DFT results

crystal, symmetry, system, experiment, method, remark, result
(010)-oriented ScAu5 surface, "C2/m, No. 12", film 8.1 angstroms in thickness, -, DFT (PBEsol), -, mean nearest-neighbor separation 2.827 Å; film thickness (nucleus to nucleus) 6.030 Å; minimum interatomic distance 2.793 Å
Ca4Zr3TaN8, "R-3m, No. 166", -, -, hybrid DFT (HSE06), -, electronic DOS in a window of about ±0.4 eV centered on the Fermi energy 0.115 states/eV per atom
SrAlNbO5, "C2/c, No. 15", "Ti on the Nb site (Ti_Nb), 1 out of 4", -, TM, -, net μ_spin per cell 1 Bohr magnetons; max. atomic spin moment m_s 0.157 Bohr magnetons
(010)-oriented CuGe2As3 surface, "Cc, No. 9", film 17.8 angstroms in thickness, -, vdW-DF2, doubtful: it includes the strain energy of another functional's geometry, specific surface energy 0.6 J/m^2
tetragonal hafnium dioxide, -, "Er on the Hf site (Er_Hf), 1 out of 8", "undoped HfO2 (monoclinic, P21/c): band gap 5.7 eV", DD-r2SCANH, -, calculated widest gap in the density of states around E_F 3.356 eV; calculated energy gap between occupied and unoccupied states 1.560 eV; net μ_spin per cell 4 Bohr magnetons; max. atomic spin moment m_s 3.419 Bohr magnetons
TiGa6, P63/mmc, -, -, DFT (r2SCAN), -, lattice constant a 5.552 Å; unit-cell parameter c 8.875 Å
(001)-oriented Mn2Ni4Zn3 surface, "C2/m, No. 12", film 7.4 angstroms in thickness, -, AM05, -, calculated bandgap 0.0 eV
Cs6Fe2O5, "Cm, No. 8", "Cr on the Fe site (Cr_Fe) (site 1 of 2), 1 out of 4", -, SCAN0, -, calculated widest gap in the density of states around E_F 1.838 eV; calculated energy gap between occupied and unoccupied states 1.838 eV; net μ_spin per cell 2 Bohr magnetons; max. atomic spin moment m_s 3.605 Bohr magnetons
HfNbZr2Ti4As4, "Amm2, No. 38", -, -, DFT (r2SCAN), -, electronic DOS in a window of about ±0.4 eV centered on the Fermi energy 0.575 states/eV per atom; isotropic shear modulus μ (Hill approximation) 68.41 GPa; VRH Young's modulus 178.5 GPa; formation energy referenced to the Cmcm phases of HfZrTi2As2 and NbZrTi2As2 -2.913 meV atom⁻¹; isotropic Poisson ratio (VRH) 0.305; longitudinal wave speed c_L in a polycrystal 5.661 km s⁻¹
(11-20)-oriented HfPt2O6 surface, "P-31m, No. 162", film 10.4 angstroms in thickness, -, DFT (PBEsol), -, E_vac − E_CBM 6.1 eV
Cu3AsSe4, "I-42m, No. 121", "Mo on the As site (Mo_As), 1 out of 4", -, DFT (r2SCAN), -, electronic DOS in a window of about ±0.4 eV centered on the Fermi energy 0.330 states/eV per atom
TiAl2, Pmmn, -, -, DFT (PBEsol), -, electronic DOS in a window of about ±0.2 eV centered on the Fermi energy 0.716 states/eV per atom
Cd4HgSeTe4, "I-4, No. 82", "In on the Cd site (In_Cd), with 25% indium", -, hybrid DFT (HSE06), -, calculated widest gap in the density of states around E_F 0.557 eV; calculated energy gap between occupied and unoccupied states 0.000 eV
Ti2Ru3Ga, "P-3m1, No. 164", -, -, DFT (r2SCAN), -, lattice constant a 4.307 Å; unit-cell parameter c 10.50 Å
HoVO4 (holmium orthovanadate), "I41/a, No. 88", "(001) surface, film 5.5 angstroms in thickness", -, DFT (r2SCAN), -, net spin moment 0.7 μ_B/atom
(100)-oriented trirutile LiNbWO6 surface, -, film 7.0 angstroms in thickness, -, sX-LDA, -, calculated lowest direct band-gap energy E_dir 4.060 eV
LaAuZnAs2, P3m1, "neutral Zn vacancy, 45-atom cell", -, DFT (r2SCAN), -, electronic DOS in a window of about ±0.4 eV centered on the Fermi energy 0.162 states/eV per atom
BaCaCdSb2, "Cmc21, No. 36", -, -, r2SCAN+D3(BJ)-ATM, -, effective mass of electrons 0.29 m0
TiZnGa, P63/mmc, "(11-20) surface, 6.3 Å film", -, DFT (PBEsol), -, electronic DOS in a window of about ±0.2 eV centered on the Fermi energy 0.917 states/eV per atom
Pt9CuIn2, "P4/mmm, No. 123", "neutral Pt vacancy (V_Pt) (site 4 of 4), 24-site supercell", -, DFT (r2SCAN), -, electronic DOS in a window of about ±0.4 eV centered on the Fermi energy 0.739 states/eV per atom
Mo5RuIrAl, "Pmm2, No. 25", "neutral Mo on the Ru site (Mo_Ru), 32-site supercell", -, DFT (PBEsol), -, electronic DOS in a window of about ±0.4 eV centered on the Fermi energy 0.654 states/eV per atom
(100)-oriented RbAgGaF6 surface, "C2, No. 5", film 8.6 angstroms in thickness, -, SevenNet-0 (machine-learned potential), doubtful, specific surface energy 0.3 J/m^2
L12 Ni3Fe, "Pm-3m, No. 221", "Au on the Fe site (Au_Fe), 1 out of 8", -, DFT (r2SCAN), -, electronic DOS in a window of about ±0.4 eV centered on the Fermi energy 0.610 states/eV per atom; spin polarization ratio near the Fermi energy -55.89 %; net μ_spin per cell 38.55 Bohr magnetons; max. atomic spin moment m_s 3.227 Bohr magnetons
(010)-oriented double perovskite calcium magnesium tungstate surface, -, film 5.6 angstroms in thickness, -, hybrid DFT (HSE06), -, mean nearest-neighbor separation 1.913 Å; film thickness (nucleus to nucleus) 5.051 Å; minimum interatomic distance 1.795 Å